DFT results

| Formula | System | Theory | Remark | Quadrupole coupling C_Q of ¹⁷O [MHz] | Field-gradient asymmetry η |
|---|---|---|---|---|---|
| amorphous InGaZnO4 (cooled at 3 K/ps) | O atom (of a hydroxyl; neighbours Ga at 1.88 Å (which has 4 O), Zn at 2.09 Å (4 O), Zn at 2.39 Å (4 O); H at 0.974 Å; 0.97 Å from the defect) at interstitial H (charge +1; as a hydroxyl; nearest metals Zn at 2.6 Å, Ga at 2.6 Å, Zn at 2.7 Å, In at 2.8 Å and In at 3.2 Å) | r²SCAN | such values missed their lab check; a learned potential made the glass; includes a lasting rearrangement of the glass | -6.16 | 0.52 |